DFT results

Crystal & Space group & Theory & States at the Fermi level [per eV per atom] \\
\hline
MgHfRuRh & F-43m, cubic & r2SCAN meta-GGA & 0.55 \\
Pd$_{8}$PtAl$_{2}$ & C2/m, monoclinic & r2SCAN meta-GGA & 0.77 \\
MgHfZn$_{11}$ & C2/m, monoclinic & r2SCAN meta-GGA & 0.22 \\
CuGaAl$_{4}$ & I4$_{1}$/amd, tetragonal & r2SCAN meta-GGA & 0.26 \\
CoCrN$_{2}$ & R3m, rhombohedral & r2SCAN meta-GGA & 0.44 \\
Y2MgRh2 & C2/c & r2SCAN meta-GGA & 0.51 \\
V$_{6}$NiIr$_{5}$ & P2/m, monoclinic & r2SCAN meta-GGA & 0.78 \\
Ti2V2Al & I4/mmm & r2SCAN meta-GGA & 0.83 \\
TiTa$_{2}$Au & P4mm, tetragonal & r2SCAN meta-GGA & 0.91 \\
Rh$_{6}$IrCu & P4/mmm, tetragonal & r2SCAN meta-GGA & 1.27 \\
Mg$_{3}$PtBi & P2$_{1}$/m, monoclinic & r2SCAN meta-GGA & 0.25 \\
Mg2Ir5ZnP2 & P4/mbm & r2SCAN meta-GGA & 0.26 \\
TiAl3-type Pd$_{3}$In & - & r2SCAN meta-GGA & 0.34 \\
ZrGe & Pnma & r2SCAN meta-GGA & 0.17 \\
La$_{3}$Ni$_{7}$Ge$_{4}$ & C2/m, monoclinic & r2SCAN meta-GGA & 0.57 \\
FeNiIr$_{2}$ & I4/mmm, tetragonal & r2SCAN meta-GGA & 0.57 \\
AcIrBeN & P4/nmm, tetragonal & r2SCAN meta-GGA & 0.27 \\
Mg$_{8}$Rh$_{2}$Pd & C2/m, monoclinic & r2SCAN meta-GGA & 0.32 \\
YRh$_{2}$Sn & P6$_{3}$/mmc, hexagonal & r2SCAN meta-GGA & 0.62 \\
CuNiCoS4 & No. 74 & r2SCAN meta-GGA & 0.31 \\
Ca$_{2}$Ni$_{3}$B$_{6}$ & Cmmm, orthorhombic & r2SCAN meta-GGA & 0.26 \\
ScHfGa$_{2}$ & Amm2, orthorhombic & r2SCAN meta-GGA & 0.61 \\
Zr$_{2}$NiSn & P2$_{1}$/m, monoclinic & r2SCAN meta-GGA & 0.72 \\
Mg$_{3}$Ni$_{2}$CuIn$_{3}$ & P-62m, hexagonal & r2SCAN meta-GGA & 0.27 \\